First-principles data

PBE predicts that In2AlP2Sb (Imm2) has a cell volume per atom of 27.5 Å3/atom.